## interstitial H in a heterostructure of monoclinic HfO2(001) between TiN(111) electrodes, 2.8 Å deep in the electrode from interface 1, areal density 6.3×10¹³ cm⁻²
r2SCAN results
remark: one site in one model; only its sign was checked against measurements
ΔΦe, positive for increasing effective work function: 0.02 eV